Calculated properties

PtSnZrS4Se2 (Cm) / rVV10 (remark: doubtful: the cell and its end members may not have kept one structure) / enthalpy of mixing ΔH_mix from the Cm end members ZrSn2S4Se2 and ZrPt2S4Se2 9.175 meV/atom